Computed values

Compound, System, Method, Remark, "Mean initial-state N 1s binding energy shift of 2 atoms at 1.9 Å from the defect centre, relative to the pristine crystal [eV]", "Defect-induced change in the 1s binding energy of one nitrogen atom 2.4 Å from the center of the defect (initial-state model, relative to the perfect crystal) [eV]", "Defect-induced change in the 1s binding energy of one nitrogen atom 2.6 Å from the center of the defect (initial-state model, relative to the perfect crystal) [eV]", "Defect-induced change in the 1s binding energy of one nitrogen atom 3.1 Å from the center of the defect (initial-state model, relative to the perfect crystal) [eV]", "Mean initial-state N 1s binding energy shift of 2 atoms at 3.5 Å from the defect centre, relative to the pristine crystal [eV]"
GaN, "Cd_Ga-Ga_i, in the q = +2 charge state", r2SCAN meta-GGA, such values missed their lab check, 1.31, 0.95, 0.27, 1.43, 1.06